Calculations on Ge3NiPd5 (space group Amm2) (uniaxial [010] strain of +3.6%) with MACE-MPA-0 (machine-learned potential) yield an E_strained − E_unstrained of 5.408 meV atom⁻¹ and a uniaxial stress (tension positive) of 2.922 GPa.
With PBEsol, we obtain for sillimanite (Al2O5Si) (uniaxial [001] strain of +2%) an E_strained − E_unstrained of 2.787 meV atom⁻¹ and a uniaxial stress (tension positive) of 4.518 GPa.
Calculations on As2TiW (space group Imm2) (-1% isotropic strain within the (010) plane) with PET-OMat-S (machine-learned potential) yield an E_strained − E_unstrained of 2.404 meV atom⁻¹ and a half-trace of the in-plane stress tensor (compression negative) of -2.300 GPa.
With GFN1-xTB (tight binding), we obtain for BiTe (space group Fm-3m) (+1.5% isotropic strain within the (110) plane) an E_strained − E_unstrained of 2.643 meV atom⁻¹ and a half-trace of the in-plane stress tensor (compression negative) of 0.963 GPa.
With PET-OMat-S (machine-learned potential), we obtain for Ti4Ni3P8 (space group P-4m2) (-1.6% biaxial strain in the (001) plane) an E_strained − E_unstrained of 5.109 meV atom⁻¹ and a half-trace of the in-plane stress tensor (compression negative) of -3.901 GPa.
With MACE-MPA-0 (machine-learned potential), we obtain for HfZrGe2O8 (space group I-4) (-4.5% uniaxial strain along [001]) an E_strained − E_unstrained of 17.69 meV atom⁻¹ and a uniaxial stress (tension positive) of -12.18 GPa.
With PET-OMAD-S (machine-learned potential), we obtain for beta-GaInO3 (uniaxial [010] strain of -0.5%) an E_strained − E_unstrained of 0.208 meV atom⁻¹ and a uniaxial stress (tension positive) of -1.055 GPa.
With PET-OMAD-S (machine-learned potential), we obtain for GeSiO4 (space group C2221) (-1% uniaxial strain along [001]) an E_strained − E_unstrained of 0.187 meV atom⁻¹ and a uniaxial stress (tension positive) of -0.387 GPa.
With PET-OMat-S (machine-learned potential), we obtain for FeGe2Mn (space group P6/mmm) (+0.5% isotropic strain within the (0001) plane) an E_strained − E_unstrained of 0.729 meV atom⁻¹ and a half-trace of the in-plane stress tensor (compression negative) of 1.593 GPa.
With PET-MAD-S 1.6 (machine-learned potential), we obtain for ZrAlB4 (space group Pmmm) (-1% biaxial strain in the (001) plane) an E_strained − E_unstrained of 2.321 meV atom⁻¹ and a half-trace of the in-plane stress tensor (compression negative) of -3.937 GPa.
With SevenNet-0 (machine-learned potential), we obtain for MgO2Pt (space group R-3m) (uniaxial [11-20] strain of +1%) an E_strained − E_unstrained of 0.152 meV atom⁻¹ and a uniaxial stress (tension positive) of 0.384 GPa.
With PBEsol, we obtain for B2InO6Sc (space group R-3) (uniaxial [1-100] strain of +1.2%) an E_strained − E_unstrained of 0.977 meV atom⁻¹ and a uniaxial stress (tension positive) of 2.747 GPa.